Calculated properties

With r²SCAN+rVV10, we obtain for the reaction Zr-O + HCl → Zr-Cl + H-O of one molecule with one Zr-O bond in amorphous-phase Zr2Al2O7 (zirconium–oxygen bond of 2.32 Å taken as representative, attacked zirconium with 8 O neighbours, leaving oxygen bonded to 2 Al and 2 Zr at 95°, 97° and 107° to the bond, in the product) (remark: a learned potential made the glass; other bonds change too; the molecule falls apart with no barrier; the attacked bond doesn't fully break) a net charge on the attacked Zr by Bader partitioning of 2.65 e, a q_Bader(leaving O) of -1.44 e, a Bader charge on the Cl atom of the molecule of -0.74 e and a QTAIM charge of the transferred H atom of 0.64 e.

Calculations on the reaction Zr-O + HBr → Zr-Br + H-O of one molecule with one Zr-O bond in amorphous-phase ZrO2 (bare site, one typical 2.18 Å bond, target Zr with 7 O neighbors, leaving O with 3 Zr neighbors, angles to the bond 102° and 103°) with r²SCAN+rVV10 (remark: a learned potential made the glass) yield a net charge on the attacked Zr by Bader partitioning of 2.66 e and a q_Bader(leaving O) of -1.29 e.